[DFT-r2SCAN] WCs4F10 (space group I4, no. 79): electron DOS effective mass = 24 m_0, conduction-band effective DOS at 300 K = 2.9e+21 cm^-3, splitting between the lowest and second-lowest conduction bands = 2.31 eV, hole density-of-states effective mass = 29 m_0, VB effective density of states at 300 K = 4e+21 cm^-3, valence-band separation Ev1 − Ev2 = 0.00 eV
[DFT-r2SCAN] MgMnAs (space group P4/nmm): Mn–As nearest-neighbor distance = 2.61 Å, Mg–As nearest-neighbor distance = 2.68 Å
[r2SCAN+rVV10] CaSb2F12 (space group P-1, no. 2): magnitude of the Sb quadrupole coupling constant = 54.0 MHz, highest ν_NQR(Sb) = 16.0 MHz
[r2SCAN+rVV10] Sn4SbSe3 (space group I4/mmm): absorptive part of the interband relative permittivity at 3 eV = 17, absorptive part of the interband relative permittivity at 5 eV = 3.7
[DFT-r2SCAN] SnPd5Mn (space group P4/mmm, no. 123): Vzz(Mn) = -0.39 ×10²¹ V/m², ηQ(Mn) = 0.00, magnitude of the Mn quadrupole coupling constant = 3.13 MHz, highest ν_NQR(Mn) = 0.938 MHz, Vzz(Sn) = -8.20 ×10²¹ V/m², ηQ(Sn) = 0.00
[DFT-r2SCAN] Bi2OS2 (space group Cmc21, no. 36): valence-band separation Ev1 − Ev2 = 0.32 eV
[DFT-HSE06] SnPa2CoO8 (space group Cmmm, no. 65): calculated energy band gap = 4.2 eV
[DFT-r2SCAN] PtRuTa2 (space group P4/mmm, no. 123): mean Bader atomic volume of tantalum = 13.5 Å^3, mean Bader atomic volume of ruthenium = 16.9 Å^3, mean Bader atomic volume of platinum = 19.8 Å^3